r2SCAN predicts that LaCrH₆ (R-3m) (remark: not the ground state) has an energy of formation of -0.31 eV/atom.